Calculations on tetragonal LaMgSiH in P4/nmm with DFT-r2SCAN yield an interband ε2 (3 eV) of 18 and an interband ε2 (5 eV) of 7.9.

Calculations on beta-SrCN2 with DFT-r2SCAN yield a gap slope with pressure of 45.4 meV/GPa, a theoretical gap slope with log volume of -2.70 eV, a theoretical least direct gap slope with log volume of -3.50 eV and a hydrostatic bulk modulus of 59.5 GPa.

Calculations on tetragonal AgMg2AlSe4 (silver magnesium aluminum selenide) in I-42m with r2SCAN+rVV10 yield a hole mass (in the ab plane) of 2.0 m_e and a hole mass (along c) of 5.6 m_e.

With DFT-HSE06, we obtain for monoclinic Yb2NiIrO6 (ytterbium nickel iridium oxide) in C2/m a sizes of the largest moments within atomic spheres (Ni) of 1.67 μB, a sizes of the largest moments within atomic spheres (Yb) of 0.98 μB and a sizes of the largest moments within atomic spheres (Ir) of 0.48 μB.

With DFT-HSE06, we obtain for triclinic GaSe2 (gallium selenide) in P-1 a theoretical least direct gap of 1.57 eV and a theoretical band gap with spin-orbit coupling of 1.51 eV.

Calculations on hexagonal Nb2AlB6 (niobium aluminum boride) in P6/mmm with DFT-r2SCAN yield a unscreened plasma energy of free electrons of 5.67 eV, a least unscreened plasma energy over polarisations of 4.96 eV, a sunlight absorbed by an opaque piece of 41 %, a daylight through a 10 nm film of 20 %, a width of hyperbolic range of 0.00 eV and a mean interband ε2 from 800 to 2500 nm of 23.

With DFT-r2SCAN, we obtain for tetragonal intermetallic V8Fe in I4/mmm a permittivity at 633 nm (ε1) of -0.56 and a permittivity at 633 nm (ε2) of 26.

Calculations on tetragonal YCu2AlGe (yttrium copper aluminum germanide) in I4mm with DFT-r2SCAN (remark: metallic, and in good metals electrons carry most of the heat) yield a bulk over shear modulus of 2.05, a longitudinal sound speed of 5.29 km/s, a transverse sound speed of 2.88 km/s, a mean sound speed of 3.21 km/s, a Debye temperature of 372 K and a minimum lattice thermal conductivity of 0.93 W/(m K).